DFT results

compound	space group	functional	remark	energy of mixing ΔE_mix (reference states: PbTe and PbSe, both in space group Cmcm) [meV atom⁻¹]
orthorhombic Pb2SeTe	Pmma	GFN1-xTB (tight binding)	-	39.52
Pb4TeSe3	C2/m	PBEsol	doubtful: the cell and its end members may not have kept one structure	13.67